DFT results

Task: estimate the PET-OMAD-S (machine-learned potential) result for SnGe in I-4m2, no. 119 (biaxially strained by -0.5% in the (110) plane).
Answer: strain energy per atom 0.391 meV atom⁻¹ and average of the two in-plane principal stresses (tension taken as positive) -0.560 GPa

Task: estimate the PET-OMat-S (machine-learned potential) result for HfMoN2 in P-6m2, no. 187 (biaxially strained by +2.4% in the (11-20) plane).
Answer: strain energy per atom 21.53 meV atom⁻¹ and average of the two in-plane principal stresses (tension taken as positive) 12.86 GPa

Q: What does PET-OMat-S (machine-learned potential) give for Si3C2Ge in Imm2, no. 44 (biaxially strained by -3% in the (001) plane, cell otherwise fixed)?
A: The strain energy per atom is 26.17 meV atom⁻¹ and the average of the two in-plane principal stresses (tension taken as positive) is -11.05 GPa.

Task: estimate the GFN1-xTB (tight binding) result for GaAlAs2 in Cm, no. 8 (biaxially strained by +1% in the (001) plane).
Answer: strain energy per atom 1.385 meV atom⁻¹ and average of the two in-plane principal stresses (tension taken as positive) 0.964 GPa

Q: What does optB88-vdW give for YAgO2 in P63/mmc, no. 194 (biaxially strained by +3.6% in the (0001) plane)?
A: The strain energy per atom is 23.09 meV atom⁻¹ and the average of the two in-plane principal stresses (tension taken as positive) is 5.910 GPa.

Task: estimate the DFT (LDA) result for SnGeSe2 in Pmn21, no. 31 (biaxially strained by -0.75% in the (010) plane).
Answer: strain energy per atom 0.877 meV atom⁻¹ and average of the two in-plane principal stresses (tension taken as positive) -0.790 GPa

Q: What does DFT (LDA) give for Al2NP in P3m1 (-1% biaxial strain in the (0001) plane)?
A: The strain energy per atom is 2.074 meV atom⁻¹ and the average of the two in-plane principal stresses (tension taken as positive) is -2.288 GPa.

Q: What does DFT-PBE give for Rb3TiF7 in P4/mbm (-1.5% uniaxial strain along [100])?
A: The strain energy per atom is 0.347 meV atom⁻¹ and the uniaxial stress (tension positive) is -0.262 GPa.